{"formula": "clean (111) surface of copper", "case": "surface Cu atom (bonded to 9 Cu, and to In of the adsorbate; level with the adsorbate-free surface's top heavy atom; one of 3 alike) beside reacted (3-dimethylaminopropyl)dimethylindium (split into C6H15InN (on Cu) and CH3 (on Cu)), surface coverage 1.14 nm⁻²", "xc": "r²SCAN+rVV10", "remark": "other products may be lower", "minimum bond distance r_min(Cu–Cu) [Å]": 2.49, "longest Cu–Cu bond length [Å]": 2.53, "d(Cu–In_ads) [Å]": 2.70}